## V5Ge3 [I4/mcm]
r2SCAN meta-GGA results
density: 7.08 g/cc
atomisation energy per atom: 4.78 eV per atom
density of states at the Fermi energy: 0.35 per eV per atom

## Fe5Ga3 [Cmmm]
r2SCAN meta-GGA results
density: 7.98 g/cc
energy relative to competing phases: 27 meV per atom
atomisation energy per atom: 4.07 eV per atom
density of states at the Fermi energy: 0.36 per eV per atom

## FeCo [R-3m]
r2SCAN meta-GGA results
density: 8.24 g/cc
energy relative to competing phases: 229 meV per atom
atomisation energy per atom: 4.69 eV per atom
density of states at the Fermi energy: 0.58 per eV per atom
experiment: FeCo (phase not stated): density 8.3 g/cm³ (Permendur, nominal 50% Co)

## beta-Si3N4
r²SCAN+rVV10 results
density: 3.21 g/cc
energy relative to competing phases: -519 meV per atom
atomisation energy per atom: 6.15 eV per atom
experiment: density 3.2 g/cm³ (ceramic, hot-pressed, >95% Si3N4); Si3N4 (α, P31c): cohesive energy 3993.2 kJ/mol

## K5SnAs3 [P2_1/c]
r²SCAN+rVV10 results
density: 3.14 g/cc
energy relative to competing phases: -16 meV per atom
atomisation energy per atom: 2.51 eV per atom

## Ruddlesden-Popper Sr4Fe3O10
r2SCAN meta-GGA results
density: 5.53 g/cc
energy relative to competing phases: -3 meV per atom
atomisation energy per atom: 5.30 eV per atom
density of states at the Fermi energy: 0.11 per eV per atom

## tau-boride Ta2Co21B6
r2SCAN meta-GGA results
density: 9.69 g/cc
energy relative to competing phases: 10 meV per atom
atomisation energy per atom: 5.46 eV per atom
density of states at the Fermi energy: 0.72 per eV per atom

## SrIn2O4 [Fd-3m]
r²SCAN+rVV10 results
density: 6.02 g/cc
energy relative to competing phases: 81 meV per atom
atomisation energy per atom: 4.89 eV per atom